DFT results

Ni(CH3C(O)CHC(CH2)O)(acac) adsorbed on Al-terminated NiAl(100) (acac: acetylacetonate) was studied in rev-vdW-DF2 (remark: some starts fell apart, so it may be short-lived), where its closest Ni(ads)–Al(surf) contact equals 2.26 Å, its closest C(ads)–Al(surf) contact equals 2.13 Å, its closest O(ads)–Al(surf) contact equals 1.78 Å, its longest intra-adsorbate C-C bond length equals 1.54 Å, its longest carbon-oxygen bond length in the adsorbate equals 1.48 Å and its length of the Ni–C bond in the adsorbed state equals 1.97 Å.
NiCp(NO) adsorbed on Al-terminated Ni2Al3(10-11) was studied in rev-vdW-DF2 (remark: some starts fell apart, so it may be short-lived), where its closest Ni(ads)–Al(surf) contact equals 2.33 Å, its closest N(ads)–Al(surf) contact equals 1.87 Å, its closest O(ads)–Al(surf) contact equals 1.79 Å, its longest nickel-carbon bond length in the adsorbate equals 2.21 Å, its longest intra-adsorbate C-C bond length equals 1.44 Å and its length of the Ni–N bond in the adsorbed state equals 1.85 Å.